DFT results

Calculations on the zinc-blende MgO (110) surface (slab thickness = 21.2 Å) with r2SCAN yield a conduction band minimum below the vacuum level of 2.15 eV. Measurements on MgO (Fm-3m) find an electron affinity of 1 eV.